Computed values

1. AgCrZr2 [P4/mmm, no. 123]: DFT-LDA volume 17.5 Å³ per atom
2. AlHS2 [Pmn21, no. 31]: r2SCAN+D3(BJ) volume 16.0 Å³ per atom
3. BaO6RhSc [P312, no. 149]: DFT (PBEsol) volume 15.3 Å³ per atom
4. Ba2Bi2Se7 [Imma, no. 74]: DFT (PBEsol) volume 31.5 Å³ per atom
5. rock-salt radium oxide: DFT (r2SCAN) volume 23.5 Å³ per atom
6. GaO2SbSe [P4mm, no. 99], (001) in-plane biaxial strain of +1.5%: DFT (r2SCAN) volume 16.8 Å³ per atom
7. AlGaIn5P7 [R3m, no. 160], (0001) in-plane biaxial strain of -1.2%: DFT (PBEsol) volume 23.5 Å³ per atom
8. LaZn2GeO [Cmcm]: DFT (PBEsol) (remark: doubtful: it relaxed to a cell whose proportions differ from the given one's by over 8%) volume 16.7 Å³ per atom
9. FeKO6Ta2 [Fm-3m, no. 225]: MS2 (remark: not the ground state) volume 12.5 Å³ per atom
10. LaRuSi2 [Cmcm]: hybrid DFT (HSE06) volume 19.0 Å³ per atom
11. NiRu3 [Pmm2, no. 25]: MACE-MPA-0 (machine-learned potential) volume 13.2 Å³ per atom
12. Lu4S2SiSn [I-4m2, no. 119]: DFT (r2SCAN) volume 22.8 Å³ per atom
13. Ag2Ca2GaSn3 [Cm, no. 8], 0.5 GPa: SOGGA volume 22.6 Å³ per atom
14. PbCd3SeTe3 [Pmm2]: hybrid DFT (HSE06) volume 36.5 Å³ per atom
15. Cd2MgTe6Zn3 [Cm, no. 8]: DFT (r2SCAN) volume 31.6 Å³ per atom
16. As3Ga2In3P2 [Imm2, no. 44], (010) in-plane biaxial strain of -2.4%: PET-OMat-S (machine-learned potential) volume 25.1 Å³ per atom